Simulation summary

1. trigonal ordered W$_{0.5}$Mo$_{0.5}$Se$_{0.25}$Te$_{1.75}$ in P3m1: rev-vdW-DF2 average electron effective mass 0.58 m_0
2. cubic B$_4$SbP$_3$ in P$\bar{4}$3m, biaxially strained by +3% in the (110) plane, cell otherwise fixed: GGA-PBE average electron effective mass 0.33 m_0
3. monoclinic ordered Hf$_{0.5}$Ti$_{0.5}$GeO$_4$ in Pm, +2.4% uniaxial deformation along [010], cell otherwise fixed: GGA-PBEsol (remark: doubtful) average electron effective mass 4.48 m_0
4. tetragonal ordered Mg$_{0.5}$Zn$_{0.5}$O in P$\bar{4}$m2, (110) plane strained biaxially by -2.4%: r²SCAN average electron effective mass 0.30 m_0
5. tetragonal K$_2$MgF$_2$Cl$_2$ in I4/mmm: vdW-DF2 average electron effective mass 0.51 m_0
6. tetragonal Mg$_3$Sn$_2$O$_5$ in I4/mmm: PBEsol+U average electron effective mass 0.27 m_0
7. orthorhombic BaMgTe$_2$O$_7$ in Ama2, under uniaxial strain of +3% in the [100] direction: GGA-PBE average electron effective mass 1.18 m_0
8. trigonal AlNO$_4$ in P3$_2$21: PBE+D3(BJ) average electron effective mass 0.58 m_0